DFT results

HfTaTi2Se8 (Cm), sheet, 1 layer | r2SCAN+D3(BJ) | cleaving energy: 0.4 J/m^2
rhombohedral Ga₄Al₂BP₇ (#160), neutral Ga-site vacancy (VGa) (site 3 of 4), 56-atom supercell | HSE06 (remark: doubtful: the moment doesn't fit the electron count, so bands are partly filled on this k-mesh) | computed largest gap near EF: 0.263 eV | computed ε(lowest unoccupied) − ε(highest occupied): 0.000 eV | total magnetic moment per cell: 1.5 μ_B | maximum local spin moment: 0.391 μ_B